cubic HfSrO3
functional: MACE-MPA-0 (machine-learned potential)
ΔE relative to P4/mbm: 21.72 meV/atom